Computed values

CdAsP (C2, monoclinic) by PBEsol (remark: doubtful) -> harmonic average of the effective mass of holes over crystal directions 0.731 m_0